[B2GP-PLYP-D3(BJ)//ωB97X-D3(BJ)] gas-phase dissociative electron attachment e⁻ + CrO2(OH)(OiPr) → CrO(OH)(OiPr)⁻ + O (remark: not checked against measurements; the double hybrid and the other functionals disagree): Eth (thermochemical, 0 K) = 4.70 eV
[HSE06 on r²SCAN geometries] a-In–Ga–Zn–O with cation ratio In:Ga:Zn = 5:1:6, O atom (bonded to 3 In and 1 Zn; 2.58 Å from the defect) at an O vacancy with one H 2.5 Å away (charge -1; as H on metal; the missing O was bonded to 3 In; the metals nearest to the vacant site are In at 1.9 Å, In at 2.2 Å, In at 2.4 Å, In at 2.5 Å and Ga at 3.6 Å) (remark: such values missed their lab check; a learned potential made the glass; it may ionize in a larger cell; metals trap two of the electrons, and in HSE06 such forms are almost never as stable as charge +1; includes a lasting rearrangement of the glass): ¹⁷O quadrupole coupling C_Q (eQV_zz/h) = 2.36 MHz
[PBEsol] Co (Fm-3m), freestanding NW (wire axis ∥ [111], D = 0.47 nm), 10 atoms per repeat: bond deficit of the ideal cut normalised to the bulk bond count (r_cut = 2.94 Å) = 50 %, share of atoms with fewer nearest neighbours than in the bulk (ideal cut) = 100 %
[HSE06] β-Si3N4, V_{Si}-H_{i} associate, net spin 0 μB at charge -1 and 1 μB at charge -2, in a metastable form at charge -2 (remark: a lower electronic state was found; one charge is never the lowest (negative U); one vibration describes it poorly; such values missed their lab check): Huang–Rhys factor in charge state -1, starting from the geometry of charge state -2 = 26, effective phonon energy ħΩ in charge state -1, along the -1/-2 configuration coordinate = 93 meV, Huang–Rhys factor in charge state -2, starting from the geometry of charge state -1 = 89, effective phonon energy ħΩ in charge state -2, along the -1/-2 configuration coordinate = 33 meV
[PBEsol on HSE06 geometries] θ-Al2O3 (C2/m), Mg_{Al}-V_{O} associate, charge 0, spin 1/2, on the O site with 3 Al at a mean 1.83 Å and the Al site with 6 O at a mean 1.93 Å, about C1 symmetry, nucleus: O with 4 Al at 1.78 to 1.99 Å, 1.78 Å from the atom with the most spin (remark: this charge is never the stable one): ¹⁷O A_iso = -17.9 MHz, anisotropic ¹⁷O hyperfine coupling constant b (A∥ = a + 2b) = -3.37 MHz, ¹⁷O quadrupole coupling constant = -1.06 MHz, Voronoi spin population of the atom = 0.020 electrons
[r²SCAN+rVV10//rev-vdW-DF2] surface reaction CH2NH2_ads → CHNH2_ads + H_ads on Ti5Si3(0001), Si/Ti termination (remark: the same calculation in rev-vdW-DF2 missed its lab check; run without spin, with rev-vdW-DF2's change with spin added; the program warned about an electronic state; the barrier may be too low, as DFT didn't follow the whole path): reaction barrier measured from the adsorbed reactant = 1.07 eV
[DD-PBE0 on HSE06 geometries] wurtzite AlN (P63mc), Zn on Al's site next to Zn on Al's site, charge -1, spin 1/2, about Cs symmetry, nucleus: N with 2 Al at 1.86 Å and 2 Zn at 2.03 to 2.10 Å, with the most spin: isotropic hyperfine parameter A_iso of ¹⁴N = 15.1 MHz, nitrogen-14 anisotropic hyperfine parameter (A∥ − a)/2 = 28.1 MHz, ¹⁴N quadrupole coupling constant e²qQ/h = 5.30 MHz, Voronoi spin population of the atom = 0.584 electrons
[TASK] La on Si's site near the interface of Si4O5N2 on Si(001), 1.5 Å into the amorphous Si4O5N2 from interface 2, at a site bonded to 1 N + 3 O (remark: one site in one model; shallow levels aren't counted): most stable defect charge state with the Fermi energy at the top of the silicon valence band = 0.00 e, stable charge state with the Fermi level at the conduction band minimum of Si = -1 e